With PBEsol, we obtain for Li2 Se2 Sn1 Sr1 Te2 (Fmm2, No. 42) a calculated smallest direct gap of 0.898 eV. With PET-OMat-S (machine-learned potential), we obtain for Mg1 Se3 Sr2 (Immm, No. 71) a volume of 27.9 Å³/atom. With optB88-vdW, we obtain for Mo1 Ta10 W1 (C2/m, No. 12) a calculated band gap of 0.00 eV. With mBEEF, we obtain for Al1 C1 Nb1 Ti1 (P-3m1, No. 164) a density of states within about 0.2 eV of the Fermi level of 0.297 states/eV per atom. Calculations on Mg2TiO4 (magnesium orthotitanate) (C2/m, No. 12) with optB88-vdW yield a volume of 11.8 Å³/atom. With PBEsol, we obtain for Ga1 Mg1 N1 O1 (Pca21, No. 29) a lowest optical phonon at the zone centre (negative if imaginary) of 132.7 cm⁻¹, a mean electronic relative permittivity of 4.414 and a long-wavelength refractive index (mean over directions) of 2.101. Calculations on LiAlTe2 (lithium aluminum telluride) (I-42d, No. 122) with PET-OMat-S+D3(BJ) (machine-learned potential) yield a volume of 28.9 Å³/atom. With r²SCAN, we obtain for Ag2ZnSiS2Se2 (Fmm2) a volume of 22.4 Å³/atom.